formula; space group; theory; calculated band gap [eV]
Ca5Al; Pnma; r2SCAN; 0.00